According to transition-state theory on optB88-vdW//r2SCAN+rVV10, bis(ethylcyclopentadienyl)ruthenium adsorbed on a full inhibitor layer of hexamethyldisilazane (bound by SiMe3(NHSiMe3) + H* → SiC3H9* + SiC3H11N; 2.8 per nm²) on amorphous SiO2 surface bearing 4.1 OH groups per nm² (1.45 nm² surface unit cell, gas-phase pressure of 10 Pa) (remark: not checked against measurements; one patch of a glass that a learned potential made; the slab has a lower form; with estimated vibrations) has a base-10 logarithm of the equilibrium fractional coverage of the intact adsorbate at 250 °C, without reactions of -7.4.
At the transition-state theory on rev-vdW-DF2//r2SCAN+rVV10 level, HfCl4 adsorbed on a full inhibitor layer of CF3COOH (bound by CF3COOH → C2O2F3* + ½ H2; 6.3 per nm²) on clean ruthenium (0001) surface (1.57 nm² surface unit cell, gas-phase pressure of 10 Pa) (remark: not checked against measurements; with estimated vibrations) shows a base-10 logarithm of the equilibrium fractional coverage of the intact adsorbate at 250 °C, without reactions of -10.9.
At the transition-state theory on r2SCAN+rVV10 level, MoOCl4 adsorbed on a full inhibitor layer of acetic acid (bound by AcOH → C2H3O* + O* + ½ H2; 3.9 per nm²) on bare Mo(110) (1.54 nm² cell, gas at 10 Pa) (remark: not checked against measurements; with estimated vibrations) shows a base-10 logarithm of the equilibrium fractional coverage of the intact adsorbate at 400 °C, without reactions of 0.0.
According to transition-state theory on rev-vdW-DF2//r2SCAN+rVV10, TiCl4 adsorbed on a full inhibitor layer of acetylacetone (enol) (bound by Hacac + NH2* → C5H7O2* + NH3; 3.4 per nm²) on a-Si3N4 with an areal density of 4.3 per nm² for NH2 and 4.3 per nm² for NH (1.16 nm² surface unit cell, gas-phase pressure of 10 Pa) (remark: not checked against measurements; one patch of a glass that a learned potential made; the slab has a lower form; with estimated vibrations) has a base-10 logarithm of the equilibrium fractional coverage of the intact adsorbate at 250 °C, without reactions of -5.1.
At the transition-state theory on r2SCAN+rVV10 level, MoO2Cl2 adsorbed on a full inhibitor layer of butylphosphonic acid (bound by BuPO3H2 → PC4H10O3* + ½ H2; 5.4 per nm²), less one molecule per cell, on clean tungsten (110) surface (1.48 nm² surface unit cell, gas-phase pressure of 10 Pa) (remark: not checked against measurements; it binds more strongly between the inhibitors; the adsorbed precursor is ionized, so this holds only at about one per cell; the reference layer relaxed to a lower form; with estimated vibrations) shows a base-10 logarithm of the equilibrium fractional coverage of the intact adsorbate at 400 °C, without reactions of -2.2.
According to transition-state theory on rev-vdW-DF2//r2SCAN+rVV10, Mo(C6H6)2 adsorbed on a full inhibitor layer of butanethiol (bound by BuSH → C4H9S* + ½ H2; 5.6 per nm²), less one molecule per cell, on pristine TiN(100) (1.78 nm² surface unit cell, gas-phase pressure of 10 Pa) (remark: not checked against measurements; a structure isn't fully relaxed; the reference layer relaxed to a lower form; with estimated vibrations) has a base-10 logarithm of the equilibrium fractional coverage of the intact adsorbate at 250 °C, without reactions of -8.3.
According to transition-state theory on HSE06-D3(BJ)//r2SCAN+rVV10, MoCl5 adsorbed on a full inhibitor layer of benzenethiol (bound by PhSH + OH* → C6H5S* + H2O; 2.7 per nm²), less one molecule per cell, on amorphous Al2O3 with 7.2 OH per nm² (1.11 nm² cell, gas at 10 Pa) (remark: not checked against measurements; one patch of a glass that a learned potential made; the slab has a lower form; with estimated vibrations) has a base-10 logarithm of the equilibrium fractional coverage of the intact adsorbate at 400 °C, without reactions of -2.2.